Calculated properties

Si-O bond breaking by HF₂⁻(aq) in SiO₂ modeled as a Si(OSiH₃)F₂-OSiH₃ cluster (6 additional explicit H₂O, etchant at 1 mol L⁻¹, associative reaction path) was studied in PBE0-D3(BJ)/SMD//B3LYP-D4 (remark: this method missed its lab check), where its ΔG_RC relative to isolated reactants (T = 25 °C) equals 32.6 kJ mol⁻¹, its ΔG_TS1 relative to the sum of the isolated reactants (Si–F bond making, T = 25 °C) equals 36.0 kJ mol⁻¹, its free energy of intermediate 1 (adduct) at 25 °C with respect to the separated reactants equals 8.1 kJ mol⁻¹, its ΔG_TS2 (Si-F bond forming + H transfer, T = 25 °C, relative to the free reactants) equals 41.9 kJ mol⁻¹, its ΔG(IM2) relative to isolated reactants (adduct, T = 25 °C) equals 13.1 kJ mol⁻¹ and its ΔG(INT3, adduct) vs. separated reactants at 25 °C equals 8.8 kJ mol⁻¹. A Ga atom (bonded to 5 O; 2.42 Å from the defect) at interstitial H (charge -1; as a hydroxyl; nearest metals Ga at 2.2 Å, Ga at 2.4 Å, In at 2.7 Å, In at 3.0 Å and Ga at 3.2 Å) in indium gallium oxide (amorphous, 1 In per 5 Ga) was studied in HSE06 on r2SCAN geometries (remark: such values missed their lab check; a learned potential made the glass; metals trap two of the electrons, and in HSE06 such forms are almost never as stable as charge +1; includes a lasting rearrangement of the glass; the sign means little, as η is near 1), where its ⁷¹Ga quadrupole coupling C_Q (eQV_zz/h) equals 20.7 MHz. The Ga primary knock-on atom (PKA) in GaInAs₂ (ZB with CuAu ordering, 4 As nearest neighbours, 144-atom cell, 0 K, PKA direction ~3° off [111], 5° off the nearest-neighbour bond, straight-line miss distance 0.2 Å at the As atom 2.5 Å ahead, single run at 13.1 eV) was studied in r2SCAN molecular dynamics, where its PE at 6.78 fs, referenced to the perfect lattice equals 1.06 eV, its PE at 8.73 fs, referenced to the perfect lattice equals 1.95 eV, its PE at 12.93 fs, referenced to the perfect lattice equals 4.90 eV, its PE at 18.32 fs, referenced to the perfect lattice equals 7.72 eV, its PE at 27.07 fs, referenced to the perfect lattice equals 3.59 eV and its PE at 38.35 fs, referenced to the perfect lattice equals 2.52 eV. Within HSE, O-vacancy defect in amorphous SnO₂ (mean across sites, E_F at CBM, reservoir ½O₂) (remark: a learned potential made the glass; not checked against measurements; some of its traps are shallow in r2SCAN, and may ionise in a larger cell; at some sites another trap is over 1 eV lower) is found to have an E_f (q = 0) of 3.08 eV. Within HSE, the point defect Wᵢ in ferroelectric NbLiO₃ (remark: a lower state may be missing; spin-orbit coupling matters here, and is left out; less sure for a partly filled d or f shell; the host's gap is unsure; the guest may have taken a host atom's site; this method missed its lab check) is found to have a charge-state transition level (0/+2) referenced to the VBM of 4.12 eV and a charge-state transition level (0/+2) under the CBM of 1.01 eV. Within r²SCAN, cubic ScAl₃ (#221) (L1₂ structure, superimposed hydrostatic tension of 2 GPa, [100] tension, other stresses relaxed, stress and strain relative to the dilated cell) (remark: not checked against measurements; approximate; only a few wavevectors were tested) is found to have a Cauchy stress at the first lattice instability (elastic type) of 13.7 GPa and a relative elongation ΔL/L_0 at the first loss of stability of 12.2 %. Within CCSD(T)//ωB97X-D3(BJ), the gas-phase dissociative electron attachment e⁻ + GaMe2(tBu) → GaMe2⁻ + tBu (remark: not checked against measurements) is found to have a 0 K thermochemical limit for the reaction of 1.81 eV. antipolar o-ZrO₂ (Pbca) with 12.5% Tm cation substitution compensated by 3.12% vacancies on the O sublattice (fully relaxed Zr₂₈Tm₄O₆₂ supercell, one special quasi-random structure) was studied in HSE06 on r2SCAN+rVV10 geometries (remark: not checked against measurements; 4f levels left out), where its theoretical band gap E_g (counting any defect levels) equals 5.31 eV. Within PBEsol on HSE06 geometries, interstitial Cr in diamond-cubic Ge (Fd-3m) (at the measured lattice, charge +1, spin 5/2, about Td symmetry, nucleus: Cr with 10 Ge at 2.57 to 2.86 Å, part of the defect and with the most spin) is found to have a net unpaired spin inside the atomic Voronoi polyhedron of 3.822 electrons. A Mo atom (in ClMoO2; bonded to 2 O and Cl, and to N and Ta of the surface) of the adsorbed product of the step MoO2Cl2 → MoO2Cl* + Cl* on clean, distorted cubic TaN(100) surface (0.65 nm⁻² coverage) was studied in r2SCAN+rVV10 (remark: the thin slab distorts; the surface is metastable, as it has a lower form; the program warned about the relaxation's electronic state; the product may have lower forms), where its smallest bonded Mo–O distance equals 1.93 Å, its d_max(Mo–O) equals 1.95 Å, its Mo–Cl bond length equals 2.27 Å, its interatomic distance of the Mo-N bond (adsorbate to substrate) equals 2.26 Å, its interatomic distance of the Mo-Ta bond (adsorbate to substrate) equals 2.50 Å and its height above the topmost non-hydrogen atom of the adsorbate-free surface equals 1.5 Å. Within HSE06 ΔSCF, an added O atom (bonded to 2 Si at 1.64 to 1.68 Å with an angle of 147°; at the interface) at a Si dangling bond (backed by three Si, a model of the Pb1 centre) with added O (charge +1; 0.5 Å into the Si from the interface) in a stack of Si(001) with an overlayer of Si₄O₅N₂ (remark: atoms' shifts narrowly missed their lab check; one small model of the interface) is found to have an O 1s binding energy shift relative to the average inside the defect-free amorphous Si₄O₅N₂ of -0.49 eV. A C atom (in a molecule with no bond to the surface; bonded to 2 H and 2 C) of intact adsorbed EtCOOH on α-cristobalite SiO₂(101) surface with 2.4 OSi(CH3)3 and 2.4 OH groups per nm² (0.61 nm⁻² coverage) was studied in PBEsol ΔSCF on r2SCAN+rVV10 geometries (remark: its lab check passed, but had no case like this; one of several forms of this termination; at best metastable, as a reacted form is lower), where its C 1s binding energy (referenced to the vacuum level of the adsorbate-free surface, calibrated to one measured line) equals 290.41 eV. the reaction Cu(CF3C(O)CC(CF3)O)(cod)* → Cu(cod)* + CF3C(O)CC(CF3)O* on Al/Cu-terminated η2-CuAl(001) (axes b < c < a) (cod: 1,5-cyclooctadiene) was studied in optB88-vdW//rev-vdW-DF2 (remark: this method puts whole depositions too far uphill), where its reaction energy with each species adsorbed separately equals -0.76 eV. Within r²SCAN, the Sc_Ga–Li_Ga complex in GaN (net charge -2 e) is found to have a net atomic charge from Bader analysis for one N atom 1.3 Å from the center of the defect of -1.69 e, a net atomic charge from Bader analysis for one N atom 2.1 Å from the center of the defect of -1.66 e, an average Bader charge of 2 N atoms 2.7 Å from the defect center of -1.68 e, an average Bader charge of 2 Ga atoms 2.8 Å from the defect center of 1.60 e, an average Bader charge of 2 N atoms 3.1 Å from the defect center of -1.65 e and a net atomic charge from Bader analysis for one N atom 3.5 Å from the center of the defect of -1.67 e. Within ωB97X-D3(BJ), gaseous Rh(NH2)Cl2 is found to have a magnitude of the dipole moment of 2.12 D. One impact of a neutral 15 eV Ar atom on F-terminated Si(100)-(2×1) (one F per dimer atom) (incidence angle 0° from the normal, aiming point displaced 0.1 Å from the centre of the widest gap between the outermost atoms, closest approach of the incident line 1.89 Å to Si 1.2 Å down and 0.15 Å to Si 2.5 Å down from the top, substrate temperature 0 K, at the moment of largest force on the projectile) was studied in PBEsol on r2SCAN geometries (remark: not checked against measurements; one trajectory, not a mean), where its potential energy change ΔE_pot from the resting slab and far-off projectile equals 8.21 eV. an anatase TiO₂/SnO₂ (100) superlattice (3 and 1 cation planes in turn, stress-free, space group Pmma, the ideal anatase cell's axes) was studied in PBEsol on r2SCAN+rVV10 geometries (remark: not checked against measurements), where its mean Ti Born charge Z* parallel to a equals 6.17 e, its mean Born effective charge Z*_bb of Ti equals 6.17 e, its average Born effective charge of Ti along the c axis equals 5.43 e, its mean Sn Born charge Z* parallel to a equals 4.95 e, its mean Born effective charge Z*_bb of Sn equals 4.14 e and its average Born effective charge of Sn along the c axis equals 4.56 e. Within PW6B95-D3(BJ)//ωB97X-D3(BJ), the homogeneous gas-phase protolytic reaction between WF₆ and HBr producing WBrF₅ and HF (remark: the same calculation in ωB97M-V missed its lab check on activation energies; part of the path wasn't followed, so the barrier may be higher) is found to have an activation enthalpy at 298 K relative to the separated reactants on the singlet surface of 105.5 kJ mol⁻¹. A loss peak (mostly the scissor of NH2 bonded to Si) in the infrared difference spectrum (after less before, reacting groups only, field normal to the surface, 20 cm-1 line width) of the step N-H* + SiCl4 → N-SiCl3* + HCl on (0001)-oriented β-Si₃N₄ with 6.0 NH₂ and 6.0 NH surface species per nm² (cell area 1.5 nm²) was studied in r2SCAN+rVV10 (remark: not checked against measurements; the product may have lower forms), where its infrared (IR) absorption intensity lost per simulation cell, as for one line of the same height equals 30 km/mol. dissociation of adsorbed SiH₄ into SiH₃* and H* on Si-terminated WSi₂(112) (tetragonal phase) bearing 4.8 CH₃ per nm² (surface cell area 1.24 nm²) was studied in RPBE//rev-vdW-DF2 (remark: not checked against measurements), where its reaction energy with each species adsorbed separately equals 0.33 eV. Within HSE06-D3(BJ)//r2SCAN+rVV10, the ligand transfer F* + TiCl4 → Cl* + TiFCl3, which hands Cl to a top Al atom (originally bonded to 6 F; already with 2 Cl in place of as many F) on α-AlF₃(011̄2), six-coordinated site (1.92 nm² surface cell) (remark: not checked against measurements; the ligand ends on another atom) is found to have an energy of reaction between the separated reactants and the separated products of 0.12 eV. Within RPBE//rev-vdW-DF2, CH₃CHCH₂ adsorbed on the Al(CH₃)-precovered (5.9 nm⁻²), Al/Rh-terminated RhAl(110) surface (surface cell area 1.01 nm²) (remark: the same calculation in rev-vdW-DF2 missed its lab check on clean surfaces; it binds differently on the clean surface) is found to have an adsorption energy penalty vs. the clean surface (positive = weaker binding) of 0.30 eV. Al(acac)Cl₂ adsorbed on Al-terminated Ni₂Al₃(101̄1) (acac: acetylacetonate) was studied in detailed balance with unit sticking on r2SCAN+rVV10//rev-vdW-DF2 (remark: the same calculation in rev-vdW-DF2 missed its lab check on binding energies), where its log10(k_d/s⁻¹) for desorption at 200 °C equals -12.8, its log10(k_d/s⁻¹) for desorption at 300 °C equals -7.2 and its log10(k_d/s⁻¹) for desorption at 400 °C equals -3.3. A Ga atom (bonded to 4 O; 2.65 Å from the defect) at interstitial H (charge +1; as a hydroxyl; nearest metals In at 2.6 Å, Ga at 2.7 Å, In at 2.7 Å, In at 2.9 Å and In at 3.0 Å) in amorphous mixed oxide of indium, gallium and zinc in the atomic proportions 3:1:1 was studied in r²SCAN (remark: such values missed their lab check; a learned potential made the glass), where its ⁷¹Ga quadrupole coupling C_Q (eQV_zz/h) equals -12.8 MHz and its asymmetry η_Q of the quadrupole coupling tensor equals 0.88.